GGA-PBE run on GeHfSiTi (Pmmm) finished: density of states within about 0.4 eV of the Fermi energy = 0.585 states/eV per atom, mixing energy relative to Ti₂SiGe and Hf₂SiGe in the Pmmm structure = 30.22 meV per atom